We ran HSE06+SOC on free carriers (electrons) in SrAl2Sb2 [R-3m, #166] and found that its Seebeck coefficient at 600 K (doping 1e+18 per cm³) is -142 μV/K, its Seebeck coefficient at 600 K (doping 1e+19 per cm³) is -362 μV/K, its Seebeck coefficient at 600 K (doping 1e+20 per cm³) is -199 μV/K and its Seebeck coefficient at 600 K (doping 1e+21 per cm³) is -60 μV/K.

We ran r²SCAN+SOC on TiP-type hafnium phosphide (remark: The undoped crystal's own electrons and holes change the coefficient by 10 μV/K or more up to 10²¹ per cm³ at 300 K, up to 10²¹ at 600 K and up to 10²¹ at 900 K, and the second set's often at heavier doping and lower temperature too. Those values, of which some even have their sign reversed, hang on the overlap, and on giving electrons and holes the same relaxation time. r2SCAN can close a real gap) and found that its undoped conductivity over relaxation time (a, 300 K) is 230 ×10¹⁸ per Ω m s, its undoped conductivity over relaxation time (a, 600 K) is 230 ×10¹⁸ per Ω m s, its undoped conductivity over relaxation time (a, 900 K) is 240 ×10¹⁸ per Ω m s, its undoped conductivity over relaxation time (c, 300 K) is 100 ×10¹⁸ per Ω m s, its undoped conductivity over relaxation time (c, 600 K) is 100 ×10¹⁸ per Ω m s and its undoped conductivity over relaxation time (c, 900 K) is 100 ×10¹⁸ per Ω m s.

We ran r²SCAN on rhombohedral yttrium oxyfluoride (at 600 K) and found that its lattice thermal conductivity is 3.8 W/(m K), its isotopically pure lattice thermal conductivity is 3.8 W/(m K), its lattice thermal conductivity in 100 nm grains is 3.2 W/(m K), its lattice thermal diffusivity is 1.3 mm²/s, its isochoric heat capacity is 3.00 MJ/(m³ K) and its heat capacity weighted anharmonic linewidth percent of frequency is 5.8.

When valence-band holes in Ge2Sb2S5 [P-3m1, #164] is calculated with HSE06+SOC, the Seebeck coefficient at 600 K (doping 1e+18 per cm³) is -51 μV/K, the Seebeck coefficient at 600 K (doping 1e+19 per cm³) is -41 μV/K, the Seebeck coefficient at 600 K (doping 1e+20 per cm³) is 42 μV/K and the Seebeck coefficient at 600 K (doping 1e+21 per cm³) is 38 μV/K.